First-principles data

When alpha-sodium hydroxide (+4.5% biaxial strain in (001), no Poisson relaxation) is calculated with PBEsol+D3(BJ), the mean electron effective mass is 0.49 electron masses. When monoclinic O4SiSn (No. 4) (strained +5.4% in shear between [100] and [010]) is calculated with RPBE, the mean electron effective mass is 0.58 electron masses.